Calculated properties

According to r²SCAN+rVV10, Hg2CdO3 (Cmcm) has a modulus of rigidity of 14 GPa and an E of 39 GPa.

According to r²SCAN+rVV10, Na3Ag2Te2I (R-3m) has a modulus of rigidity of 13 GPa and an E of 33 GPa.

According to r²SCAN+rVV10, TlNO3 (Pnma) has a modulus of rigidity of 7 GPa and an E of 18 GPa.

According to DFT-PBE, ZrBeSi (P63/mmc) has a modulus of rigidity of 117.3 GPa and an E of 275 GPa.

According to DFT (r2SCAN), Ba3MgO4 (P21/m) has a modulus of rigidity of 30 GPa and an E of 80 GPa.

At the DFT-PBE level, Na2SO4 (I-4) shows a modulus of rigidity of 13 GPa and an E of 32 GPa. Measurements on Na2SO4 (thenardite, Fddd) find a shear modulus of 22.3 GPa (single crystal, 298 K, isotropic average).

At the DFT-PBE level, TbMg2 (P63/mmc) shows a modulus of rigidity of 21 GPa and an E of 54 GPa.

According to r²SCAN+rVV10, CsNaTiO3 (Cmcm) has a modulus of rigidity of 29 GPa and an E of 77 GPa.